First-principles data

Formula & Space group & Theory & Remark & Mean electron effective mass [electron masses] \\
\hline
InGa7Te3Se5 & P3m1 & PBE+D3(BJ) & doubtful: the gap is so narrow that the bands may be inverted & 0.07 \\